A15 Mo3Ge (Pm-3n), Nb substituting for Mo, 1 in 24
functional: r²SCAN+SOC
remark: doubtful: it includes the strain energy of another functional's geometry
substitution energy E_sub: -0.6 eV

A15 GeV₃, Ca-for-vanadium substitution, 1/24 substitution
functional: r²SCAN+SOC
remark: doubtful: it includes the strain energy of another functional's geometry
substitution energy E_sub: 3.3 eV

ScHfTe4 (P2/m), Ti substituting for Hf, 1 in 4
functional: HSE06+D3(BJ)
substitution energy E_sub: 0.6 eV

η-Fe₅Si₃, Ni-for-Si substitution, 1/12 substitution
functional: MS-PBEl
remark: doubtful: it includes the strain energy of another functional's geometry
substitution energy E_sub: 1.3 eV

cubic ScRhTe (scandium rhodium telluride) (F4̄3m), Ni-for-Rh substitution, 1/8 substitution
functional: PET-OMat-S+D3(BJ) (machine-learned potential)
substitution energy E_sub: 1.0 eV

In3AlAs2Sb2 (Pmm2), Si substituting for As (next to 4 In), 1 in 8
functional: DFT-PBEsol
substitution energy E_sub: 1.2 eV

KH (Fm-3m), Cs substituting for K, 1 in 16
functional: PET-OMAD-S (machine-learned potential)
substitution energy E_sub: 0.2 eV

Pt3Al (I4/mcm), Pd substituting for Pt (site 1 of 2), 1 in 24
functional: DFT-r2SCAN
substitution energy E_sub: 0.1 eV

orthorhombic Ca₂SnO₄ (calcium tin oxide) (Pbam), Ba-for-Ca substitution, 1/8 substitution
functional: DFT-HSE06
remark: doubtful: it includes the strain energy of another functional's geometry
substitution energy E_sub: 1.6 eV

Bi2Si3O9 (P63/m), Ag substituting for Bi, 1 in 4
functional: DFT-PBEsol
substitution energy E_sub: 5.6 eV

ZnGePAs (Cc), S substituting for P, 1 in 8
functional: DFT-HSE06
remark: doubtful: it includes the strain energy of another functional's geometry
substitution energy E_sub: 0.8 eV

monoclinic Pb₇S₃Se₄ (C2/m), Cl-for-S substitution (site 1 of 2), 1/9 substitution
functional: DFT (LDA)
substitution energy E_sub: -0.3 eV

orthorhombic TaV₃Mo₄ intermetallic (Pmmm), Ti-for-vanadium substitution (site 1 of 2), 1/12 substitution
functional: r²SCAN+SOC
substitution energy E_sub: 0.3 eV

beta-TeI (C2/m), Se substituting for Te (5-fold site), 1 in 12
functional: SevenNet-l3i5+D3(BJ) (machine-learned potential)
substitution energy E_sub: 0.0 eV

trigonal Pt₂In₃ intermetallic (P3̄m1), Mn-for-Pt substitution, 1/12 substitution
functional: DFT-HSE06
remark: doubtful: it includes the strain energy of another functional's geometry
substitution energy E_sub: 1.9 eV

rhombohedral Hf₂InC (hafnium indium carbide) (R3m), Nb-for-Hf substitution (site 1 of 2), 1/14 substitution
functional: MACE-MPA-0 (machine-learned potential)
substitution energy E_sub: 0.5 eV

hexagonal Hf₅Si₃ (hafnium silicide) (P6₃/mcm), Mg-for-Hf substitution (15-fold site), 1/20 substitution
functional: DFT-PBEsol
substitution energy E_sub: 1.4 eV

LaNiCuGa (R3m), Pt substituting for Ni, 1 in 8
functional: DFT-r2SCAN
substitution energy E_sub: -1.2 eV

orthorhombic Al₄NP₃ (Amm2), Pb-for-Al substitution (next to 4 P), 1/24 substitution
functional: r²SCAN+SOC
remark: doubtful
substitution energy E_sub: 3.0 eV

rhombohedral GeP₃Te₄Y₈ (R3̄m), Br-for-Te substitution (site 1 of 2), 1/8 substitution
functional: DFT-PBEsol
substitution energy E_sub: 0.1 eV

trigonal MoP (molybdenum phosphide) (P3m1), Y-for-Mo substitution, 1/18 substitution
functional: r²SCAN+SOC
remark: doubtful: it includes the strain energy of another functional's geometry
substitution energy E_sub: 0.4 eV

InGa2Al3Sb6 (Cm), Ge substituting for Ga (site 2 of 2), 1 in 6
functional: mBEEF
remark: doubtful: it includes the strain energy of another functional's geometry
substitution energy E_sub: 1.0 eV

Sc3InS (R-3m), Bi substituting for In, 1 in 7
functional: DFT (LDA)
remark: doubtful: it includes the strain energy of another functional's geometry
substitution energy E_sub: 0.2 eV

Sr2LaCu9 (C2/m), Li substituting for Cu (site 3 of 3), 1 in 27
functional: PET-OMAD-S (machine-learned potential)
substitution energy E_sub: 0.0 eV

orthorhombic La₂Pd₄AgSb₃ (lanthanum palladium silver antimonide) (C222), Sn-for-Sb substitution (5-fold site), 1/9 substitution
functional: r²SCAN+SOC
remark: doubtful: it includes the strain energy of another functional's geometry
substitution energy E_sub: 0.4 eV

hexagonal Nb₃S₄ (niobium sulfide) (P6₃/m), Rh-for-Nb substitution, 1/12 substitution
functional: DFT-PBEsol
substitution energy E_sub: 2.4 eV

monoclinic CGe₇Si₈ (Pm), Al-for-Si substitution (site 3 of 8), 1/16 substitution
functional: DFT (LDA)
remark: doubtful: it includes the strain energy of another functional's geometry
substitution energy E_sub: 0.7 eV

ScIn2Hf4N7 (C2/m), Al substituting for In, 1 in 4
functional: DFT-HSE06
substitution energy E_sub: -2.6 eV

cubic MoAl₁₂ intermetallic (Im3̄), Be-for-Al substitution, 1/48 substitution
functional: DFT-HSE06
remark: doubtful
substitution energy E_sub: 0.9 eV

trigonal MgPb₂Se₃ (magnesium lead selenide) (P3̄m1), I-for-Se substitution (next to 6 Pb), 1/12 substitution
functional: DFT-PBEsol
remark: doubtful
substitution energy E_sub: 0.7 eV

La4SbAs2Te (P2/m), Br substituting for Te, 1 in 4
functional: SCAN+rVV10
remark: doubtful: it includes the strain energy of another functional's geometry
substitution energy E_sub: -0.2 eV

tetragonal Mg₂AgInSe₄ (magnesium silver indium selenide) (I4̄2m), Si-for-In substitution, 1/5 substitution
functional: DFT-HSE06
substitution energy E_sub: 2.1 eV